First-principles data

* Pb2AuI7 (P-1, #2): RS-DDH calculated energy band gap 1.7 eV
* TiW4 (R-3m), on the lattice of TiTa4: PBEsol lowest ω_opt(Γ) (< 0 if imaginary) 132.6 cm⁻¹
* Mg3Zn3S4Te2 (P3m1): MACE-MPA-0 (machine-learned potential) Voigt–Reuss–Hill shear modulus 11.98 GPa, aggregate Young's modulus Y (VRH) 32.90 GPa, elastic stiffness constant C11 61.93 GPa, elastic stiffness constant C12 32.06 GPa, elastic stiffness constant C13 29.12 GPa, elastic stiffness constant C33 90.03 GPa
* ordered Mg0.5Cd0.25Zn0.25O (R3m, #160): r2SCAN lattice parameter a 3.063 Å, unit cell dimension c 30.49 Å, crystallographic density Dx 5.842 g cm⁻³, average nearest-neighbor distance 2.148 Å